Computed values

SrPd4Al6 in P-6m2, No. 187 by r2SCAN meta-GGA -> Pd 4d electron count per atom (filled states) 9.4, occupied Pd 4d band centre relative to E_F -3.86 eV, Al 3p electron count per atom (filled states) 2.2, occupied Al 3p band centre relative to E_F -3.44 eV
Y3FeAl3Sn2 in P-62m, No. 189 by r2SCAN meta-GGA -> avg. spin mag. moment per Fe integration sphere 2.14 μB
Ra2CuHgO4 in P4/mmm by r2SCAN meta-GGA -> formation energy -1.7 eV atom⁻¹
SmDyNCl3 in C2/m by r²SCAN+rVV10 -> Cl 3p electron count per atom (filled states) 5.4, occupied Cl 3p band center relative to the valence band maximum -3.48 eV
AgCo(SeO3)2 in Pna21, No. 33 by r²SCAN + spin-orbit coupling -> r2SCAN gap with SOC 1.31 eV
ZnSc4Se3 in Cmmm, No. 65 by r2SCAN meta-GGA -> CIE 1976 lightness 69, CIELAB red-green coordinate a* 3, color parameter b* 6, CIE 1976 a,b chroma 7
CoIr in C2/m, No. 12 by r2SCAN meta-GGA -> shortest Co–Co bond length 2.56 Å, shortest Co–Ir distance 2.58 Å
NiRu3P8 in P2/m, No. 10 by r2SCAN meta-GGA -> shortest P–P bond length 2.22 Å, shortest Ni–P distance 2.29 Å, shortest Ru–P distance 2.34 Å